{"compound": "amorphous oxide of Ga and Zn in the atomic ratio 1:2", "system": "O atom (bonded to 2 Ga and 1 Zn; 1.87 Å from the defect) at interstitial H (charge +1; as a hydroxyl; nearest metals Zn at 2.3 Å, Zn at 2.4 Å, Ga at 2.6 Å, Zn at 2.7 Å and Zn at 3.1 Å)", "method": "DFT (r2SCAN)", "remark": "such values missed their lab check; a learned potential made the glass; includes a lasting rearrangement of the glass", "¹⁷O C_Q [MHz]": 4.53, "electric-field-gradient (EFG) asymmetry η": 0.16}
{"compound": "HfSiO4", "space_group": "I41/amd", "system": "Mn on Hf's site, charge +2, spin 5/2, about Cs symmetry, nucleus: O with 1 Si at 1.63 Å and 2 Hf at 2.14 to 2.24 Å, 5.12 Å from the atom with the most spin, mean of 2 alike", "method": "hybrid DFT (HSE06)", "principal component of A(¹⁷O) with the smallest absolute value [MHz]": -0.08, "principal component of A(¹⁷O) with the second-largest magnitude [MHz]": -0.15, "¹⁷O principal hyperfine coupling constant (largest in magnitude) [MHz]": -5.78, "core-polarization contribution to the ¹⁷O isotropic hyperfine coupling constant [MHz]": 1.50}
{"compound": "Ni2 Si1", "space_group": "Pnma", "system": "bound Ar–vacancy pair, with the vacancy on the Ni site,, minimum-energy V_Ni site, local environment of Ar: 10 Ni, 6 Si", "method": "DFT (r2SCAN)", "nearest Ar–Ni separation [Å]": 2.57, "nearest Ar–Si separation [Å]": 2.61, "off-center displacement of Ar from the vacancy at the nearest ideal Ni site [Å]": 0.10}
{"compound": "a shorted capacitor of polar (Pca21) Hf0.5Zr0.5O2 (001) between Pd(110) electrodes", "system": "8 cation planes thick, ordered alloy, fcc Pd strained to fit the film, abrupt single-domain model, polarization counted from cubic fluorite", "method": "LDA on r2SCAN+rVV10 geometries", "remark": "not checked against measurements; an electrode reconstructed", "through-thickness electric field in the film (positive along P, negative against it) [MV/cm]": 2.7}
{"compound": "Ga1 Sb1", "space_group": "F-43m", "system": "substitutional Cu on the Ga site at the Ga-core 30° Shockley partial, Burgers vector 1/6⟨112⟩, line along ⟨110⟩, glide plane (111), core structure: glide set, with its core atoms paired along the line, one defect per 17.3 Å of line", "method": "HSE06 on r2SCAN geometries", "remark": "not checked against measurements; an electronic state is unsure", "most stable charge state at the dislocation core with the Fermi level at mid-gap [e]": 0.00, "lowest-formation-energy charge state in the bulk crystal, E_F at midgap [e]": -2, "core-site defect level (0/-2) above bulk E_v [eV]": 0.53, "bulk defect level (0/-1) above E_v [eV]": 0.07, "bulk defect level (-1/-2) above E_v [eV]": 0.18}
{"compound": "NH2/NH-terminated β-Si3N4(0001) (6.0 NH2 nm⁻², 6.0 NH nm⁻²)", "system": "band of the antisymmetric deformation of CH3 bonded to N (4 modes per cell) at the reacting site after the step N-Hf(NH2)(NMe2)2* + NH3 → N-Hf(NH2)2(NMe2)* + HNMe2 (earlier: Hf(NMe2)4 binds at N-H and loses NMe2 as HNMe2, then NH3 replaces the grafted group's NMe2 with NH2, releasing HNMe2), cell area 1.5 nm²", "method": "r2SCAN+rVV10", "remark": "such values missed their lab check in r2SCAN+rVV10; the product may have lower forms", "intensity-weighted mean harmonic frequency [1/cm]": 1471, "ν̃_harm with H replaced by ²H [1/cm]": 1060}
{"compound": "decomposition of Ru(CO)5* to Ru(CO)4* + CO* on Al-terminated RuAl(100) with an overlayer of 14.9 Al atoms nm⁻²", "system": "surface cell area 1.61 nm²", "method": "harmonic transition-state theory on r2SCAN+rVV10//rev-vdW-DF2", "remark": "the same calculation in rev-vdW-DF2 missed its lab check on clean surfaces' barriers; an adsorbed state may be short-lived; the surface itself rearranges; the layer is metastable; may be too fast, as any rise to the separated fragments isn't counted; further bonds break past the saddle", "lg(k_fwd/s⁻¹) at 200 °C": 10.6, "lg(k_fwd/s⁻¹) at 300 °C": 11.0, "lg(k_fwd/s⁻¹) at 400 °C": 11.2}
{"compound": "monoclinic ZrO2", "system": "Sr dopant on a Zr site (SrZr), spin magnetic moments of 2 and 1 μB in charge states +2 and +1, respectively, metastable in charge state +1", "method": "hybrid DFT (HSE06)", "remark": "the same atoms are lower as another defect; from an extrapolated curve; such values missed their lab check", "E(q = +2, R_eq of q = +1) − E(q = +2, R_eq of q = +2) [eV]": 1.16, "mean number of phonons emitted (Huang–Rhys factor) on relaxing in charge state +2 from the charge +1 geometry": 30}
{"compound": "Si(100)-(2×1) with every dimer capped by one NH2 and one H, the NH2 groups aligned on one side of the row", "system": "C atom (bonded to 2 H, C and Al; one of 3 alike) of intact adsorbed AlEt3, at a coverage of 0.85/nm²", "method": "r2SCAN ΔSCF on r2SCAN+rVV10 geometries", "remark": "its lab check passed, but had no case like this", "C 1s binding energy (referenced to the vacuum level of the adsorbate-free surface, calibrated to one measured line) [eV]": 287.25}
{"compound": "Al3 Ti1", "space_group": "I4/mmm", "system": "vacancy-mediated migration of Os, begun from Os on an Al site and an Al vacancy, lowest pair configuration with Os relocated to an Ti site", "method": "optB86b-vdW on r2SCAN geometries", "remark": "the same calculation in r2SCAN missed its lab check", "E_a for diffusion at constant c_v [eV]": 0.86}
{"compound": "bare θ-TaN(0001), ending in Ta", "system": "Si atom (in C2H6Si; bonded to 2 C, and to 3 Ta of the surface) of reacted SiMe3Cl (split into C2H6Si (on Ta), CH3 (on Ta) and Cl (on Ta)), at a coverage of 1.12/nm²", "method": "RPBE ΔSCF on r2SCAN+rVV10 geometries", "remark": "its lab check passed, but had no case like this; the surface is metastable, as it has a lower form; other products may be lower", "Si 2p3/2 BE (vs. E_F, one-point calibration to experiment) [eV]": 99.40}
{"compound": "the aqueous cleavage of the Si-O bond of Si(OSiH3)2(O⁻)-OSiH3 (a cluster model of SiO2 in an alkali) by F⁻", "system": "3 further explicit waters, etchant at 1 mol/L, associative path", "method": "B3LYP-D4/C-PCM", "remark": "this method missed its lab check; a structure keeps a stray imaginary mode; continuum solvation is poor at so high a charge", "Gibbs free energy at 25 °C of the upper point relative to the lower point (points taken from the ωB97M-V barrier) [kJ mol⁻¹]": 91.5}
{"compound": "As substituting for Si at the coincidence interface of B20 CoSi(001) with two sheets of graphene", "system": "one solute atom in 0.77 nm², cells matched 4:15 at the surfaces, in-plane twist 15°, graphene strains 0.8% and -3%", "method": "r2SCAN+rVV10", "remark": "not checked against measurements; an idealized interface, with no sites tried inside the graphene; r2SCAN probably overstates its magnetism; may not be fully relaxed; the host has moments that may be an artifact; the interface was relaxed in a higher electronic state", "free-surface segregation energy from a substitutional site in bulk CoSi (negative if bound), solute on the CoSi fracture surface [eV]": -1.69}
{"compound": "Nb on Mo's site beside C on S's site in free-standing monolayer 2H-MoS2", "method": "r2SCAN+rVV10 + spin-orbit coupling", "remark": "such values missed their lab check", "charge-state transition level (−1/−2) referenced to the VBM [eV]": 2.24, "charge-state transition level (−1/−2) under the CBM [eV]": -0.51, "Fermi-level position of the -1/-2 charge-state transition, with the vacuum level as zero [eV]": -3.88}
{"compound": "zinc-blende SiGe", "space_group": "F-43m", "system": "Ni on Si's site, an ordered alloy, charge +1, spin 1/2, about C3v symmetry, nucleus: Ni with 4 Ge at 2.31 to 2.35 Å, part of the defect and with the most spin", "method": "PBEsol on HSE06 geometries", "remark": "not checked against measurements; sensitive to the k-mesh; rough, as it's sensitive to the k-mesh", "C_Q(⁶¹Ni) [MHz]": -20.8}
{"compound": "dissociation of adsorbed CCHCH2CHC into adsorbed CCHCHCHC and H on Pt(111)", "method": "rev-vdW-DF2", "C-H separation at the saddle point for the dissociating bond [Å]": 1.51, "magnitude of the imaginary vibrational wavenumber at the saddle point, slab kept rigid [1/cm]": 1305, "net atomic Bader charges summed over the adsorbate in the transition state [e]": -0.26, "ΔE_ZPE‡ for the forward reaction [eV]": -0.19}